crystal, symmetry, case, functional, remark, result, experiment
(010) In2 Mg3 Zn1 surface, P-62m, t_film = 5.0 Å, DFT (PBE), -, surface energy 0.6 J/m², -
MgZn5O6, Cm, -, DFT (PBE), -, formation energy -1.6 eV per atom, -
Al4 As2 P1 Sb1, Pmm2, "v_P^{0}, supercell size: 32 atoms, reference: pure elements", DFT (PBEsol), -, formation energy 3.9 eV, -
Al1 Ga3 Sb4, P-43m, "v_Al^{0}, supercell size: 32 atoms, reference: pure elements", DFT (PBE), doubtful, formation energy 2.3 eV, -
B2 K1 O12 Rb2 Ta3, Amm2, -, DFT (PBEsol), -, mean distance from Rb to its 17 nearest neighbours 3.095 Å, -
(11-20) L11 PtCo surface, -, t_film = 5.4 Å, MEAM (force field), -, surface energy 2.3 J/m², -
(110) rocksalt TaC surface, -, t_film = 7.9 Å, DFT (LDA), -, work function 4.1 eV, TaC (Fm-3m): work function 3.93 eV (298 K)
Cs2 Se3, Cmc21, -, HSE06@PBE, -, theoretical band gap 1.5 eV, -
rhombohedral Bi2Te3, R-3m, "atomically thin sheet, 2-layer-thick film", PBEsol+D3(BJ), -, electron affinity 4.6 eV, Bi2Te3 (R-3m): electron affinity 5.2 eV
Nb1 Se3 Ta1 Te5, P1, -, DFT (PBEsol), -, formation energy -0.4 eV per atom, -
Ag3Zn, Pm-3m, -, DFT (PBEsol), -, density of states within about 0.2 eV of the Fermi level 0.269 states/eV per atom; mean Fermi velocity 12.32 10⁵ m/s, -
(110) half-Heusler MgPtSb surface, F-43m, t_film = 6.7 Å, DFT (PBE), -, surface energy 0.9 J/m², -
MoReNi4, C2/m, "(100) surface, 11.5 Å film", PET-OMat-S (machine-learned potential), -, surface energy 2.4 J/m², -
GeSiO4, C2221, "(110) surface, 15.0 Å film", DFT (PBEsol), -, ionization energy 8.3 eV, -
Ge1 S4 Sn1, P3m1, -, PBE+D3(BJ), -, formation energy -0.4 eV per atom, -
Hf2CSn MAX phase, P63/mmc, "v_Sn^{0}, supercell size: 32 atoms, reference: pure elements", DFT (r2SCAN), -, formation energy 2.2 eV, -
Ag2ClBr, R-3m, "(11-20) surface, 5.9 Å film", PBE+D3(BJ), -, electron affinity 4.5 eV, -
Sr2InPO6, Fm-3m, "(110) surface, 5.4 Å film", DFT (PBEsol), -, surface energy 0.9 J/m², -
SnGe2O6, C2, -, DFT (r2SCAN), -, electron effective mass 0.40 electron masses, -
PtCoO2, R-3m, -, PET-MAD-S 1.6 (machine-learned potential), -, volume 10 Å³ per atom, -
(010) Bi1 Cl1 Se1 surface, Pnma, t_film = 4.2 Å, HSE06@PBE, -, theoretical smallest direct gap 3.201 eV, -
GaBAl6N8, F-43m, -, DFT (PBEsol), -, volume 10 Å³ per atom, -
S3 W1, P4/ncc, "atomically thin sheet, 2-layer-thick film", HSE06@PBE, -, theoretical smallest direct gap 1.576 eV, -
Cl4 K2 Pd1, P4/mmm, "v_Pd^{0}, (001) biaxial strain ε = +0.75%, 28-atom cell, relative to the pure elements", DFT (LDA), doubtful: it includes the strain energy of another functional's geometry, formation energy 3.7 eV, -